Simulation summary

Q: What does r²SCAN give for Ru$_{Ge}$ (next to 3 Co and 6 Ti) in CoGeTi (P31m, No. 157) (1 out of 9) (remark: doubtful: the reference from which the result counts may be unsound)?
A: The change in volume per atom is 1.128 %.

Q: What does r²SCAN give for Ag$_{Au}$ (next to 8 Au, 3 In and 1 Pd) in Au$_3$In$_2$Pd (C2/m, No. 12) (1 out of 18)?
A: The change in volume per atom is -0.262 %.

Task: estimate the r²SCAN result for Ag$_{Mn}$ in GaGeMn (P4/nmm, No. 129) (1 out of 8) (remark: doubtful).
Answer: change in volume per atom 2.688 %

Task: estimate the r²SCAN result for Cd$_{Pd}$ in pyrite-type palladium pernitride (doped with 6.25% cadmium) (remark: doubtful).
Answer: change in volume per atom 1.795 %

Q: What does r²SCAN give for Pd$_{V}$ in MgO$_4$V$_2$ (I4$_1$/amd, No. 141) (1 out of 8) (remark: doubtful: the reference from which the result counts may be unsound)?
A: The change in volume per atom is 2.286 %.

Q: What does r²SCAN give for Cd$_{In}$ in InPd$_2$Zr$_3$ (P4/mmm, No. 123) (1 out of 4)?
A: The change in volume per atom is -0.190 %.

Task: estimate the r²SCAN result for H$_{O}$ (4-fold site) in CaMoO$_6$Sc$_2$ (R3, No. 146) (1 out of 24) (remark: doubtful: the cells may differ in a second way, such as a distortion that only some of them made, so their differences needn't come from the stated change).
Answer: change in volume per atom 0.485 %

Task: estimate the r²SCAN result for Mn substituting for Ni (site 3 of 3) in WNi7 (P-6m2) (1 in 21) (remark: doubtful: the cells may be in different spin or electronic states, so their differences needn't come from the stated change).
Answer: change in volume per atom 1.398 %

Q: What does r2SCAN+rVV10 give for Ge$_{C}$ in rhombohedral graphite (carbon) (1 out of 50) (remark: doubtful: the k-mesh, or the interpolation on it, may be too coarse)?
A: The change in volume per atom is 4.081 %.

Task: estimate the r²SCAN result for Ca$_{Mg}$ in Hf$_2$MgZr (P4mm, No. 99) (1 out of 9) (remark: doubtful: the reference from which the result counts may be unsound).
Answer: change in volume per atom 1.771 %

Task: estimate the r²SCAN result for Te substituting for P (next to 4 In) in InGaP2 (P-4m2) (1 in 12) (remark: doubtful: the cell may not be fully relaxed).
Answer: change in volume per atom 4.057 %

Task: estimate the GGA-PBEsol result for Se$_{Te}$ (3-fold site) in HKTe (P1, No. 1) (doped with 25% selenium) (remark: doubtful: differences from other cells or methods may come from unequal k-meshes, smearings or other settings).
Answer: change in volume per atom -5.574 %

Q: What does r²SCAN give for Pb substituting for Al in KAg2AlF6 (R-3) (1 in 4) (remark: doubtful)?
A: The change in volume per atom is 4.628 %.

Task: estimate the r²SCAN result for Pd$_{Rh}$ in Fe$_4$Ni$_3$Rh (Pmma, No. 51) (1 out of 4).
Answer: change in volume per atom 0.003 %

Q: What does HSE give for Te substituting for Br (4-fold site) in CsBr3 (Pnma) (1 in 24)?
A: The change in volume per atom is 3.810 %.

Q: What does r2SCAN+rVV10 give for Pd substituting for S in SO3 (P21/c) (1 in 8)?
A: The change in volume per atom is -0.499 %.

Task: estimate the r2SCAN+D3(BJ) result for N$_{O}$ (site 3 of 6) in CdO$_6$Sn$_3$Zn$_2$ (Pm, No. 6) (1 out of 12).
Answer: change in volume per atom -2.729 %

Q: What does r²SCAN give for Al$_{In}$ (site 3 of 5) in ordered In$_{0.625}$Ga$_{0.375}$P$_{0.5}$As$_{0.5}$ (P3m1, No. 156) (1 out of 15) (remark: doubtful: the cell may not be fully relaxed)?
A: The change in volume per atom is -1.319 %.

Task: estimate the r²SCAN result for Al$_{Zn}$ in FHOZn (Pnma, No. 62) (1 out of 8) (remark: doubtful).
Answer: change in volume per atom 1.839 %